Computed values

| compound | space group | system | method | theoretical band gap [eV] |
|---|---|---|---|---|
| MgV2O6(110) | C2/m | 13.0 Å film | PBEsol | 2.22 |